Computed values

At the PBEsol level, V3GaC2(10-10) surface (space group P63/mmc) shows a surface energy γ of 2.2 J/m². According to r2SCAN, TiNb3N4(110) surface (space group Pm-3m) (remark: perhaps lowered by a distortion) has a surface energy γ of 1.8 J/m². At the PBEsol level, Zr4Ni2N(331) surface (space group Fd-3m) (spin-restricted) shows a surface energy γ of 2.2 J/m². According to r2SCAN+U+rVV10, TiV2O4(110) surface (space group Fd-3m) has a surface energy γ of 2.0 J/m². At the r2SCAN level, Pd4GaSi(102) surface (space group Pnma) shows a surface energy γ of 1.5 J/m². According to r2SCAN+rVV10, AgMg2AlSe4(101) surface (space group I-42m) has a surface energy γ of 0.6 J/m². At the r2SCAN level, the (301) surface of Ti7Ta8SnC16 (space group P-1) shows a surface energy γ of 1.6 J/m². At the r2SCAN level, Co4Ir(101) surface (space group I4/m) shows a surface energy γ of 2.5 J/m². According to r2SCAN, La3SnO2(105) surface (space group I4/mmm) has a surface energy γ of 0.8 J/m². At the r2SCAN level, the (010) surface of Ba5(BO3)3(CN) (space group C2221) shows a surface energy γ of 0.8 J/m². According to r2SCAN+rVV10, Na2Pb3Br8(02-21) surface (space group R-3m) has a surface energy γ of 0.3 J/m². At the r2SCAN+rVV10 level, Mg2Ni3P(10-11) surface (space group R-3m) (spin-restricted) shows a surface energy γ of 1.8 J/m². According to r2SCAN, PrPt5(0001) surface (space group P6/mmm) has a surface energy γ of 1.9 J/m². According to r2SCAN, AgPt5Se8(100) surface (space group F-43m) has a surface energy γ of 0.6 J/m². According to r2SCAN, the (20-1) surface of Y5Si4 (space group P21/c) has a surface energy γ of 1.3 J/m². At the r2SCAN level, Th5Si4(103) surface (space group P41212) shows a surface energy γ of 1.3 J/m². At the r2SCAN level, Ag2CdGeS4(011) surface (space group Pna21) shows a surface energy γ of 0.4 J/m². At the r2SCAN level, YMgAu(11-20) surface (space group P-62m) shows a surface energy γ of 1.1 J/m². At the r2SCAN level, NdMg12(411) surface (space group I4/mmm) shows a surface energy γ of 0.9 J/m². At the r2SCAN+rVV10 level, La4O4S3(100) surface (space group Amm2) shows a surface energy γ of 1.0 J/m². At the r2SCAN level, ordered In0.5Al0.5N(120) surface (space group Pna21) shows a surface energy γ of 1.9 J/m². According to r2SCAN+rVV10, the (001) surface of KMnAs (space group P4/nmm) has a surface energy γ of 0.2 J/m². According to PBEsol, the (02-21) surface of Zr2VAl3 (space group R-3m) has a surface energy γ of 2.0 J/m². According to r2SCAN, TiFe5(010) surface (space group Cmmm) has a surface energy γ of 2.3 J/m². At the r2SCAN level, the (33-1) surface of AgIn2AsSe2 (space group Cc) shows a surface energy γ of 0.4 J/m². According to r2SCAN, Pd8Ga2Te(031) surface (space group Imma) has a surface energy γ of 1.1 J/m². At the r2SCAN level, the (100) surface of Nb8Zn (space group I4/mmm) shows a surface energy γ of 2.3 J/m². According to PBEsol, BeGa2S4(103) surface (space group I-4) has a surface energy γ of 0.7 J/m². At the r2SCAN level, RhGe32Si31(100) surface (space group P-43m) shows a surface energy γ of 1.3 J/m². At the r2SCAN level, the (001) surface of SrTi2O5 (space group Cmcm) shows a surface energy γ of 0.7 J/m². According to r2SCAN, Sc2Fe3Al(10-12) surface (space group P63/mmc) has a surface energy γ of 1.9 J/m². At the r2SCAN+rVV10 level, the (21-30) surface of SrZn4Te5 (space group P3m1) shows a surface energy γ of 0.3 J/m².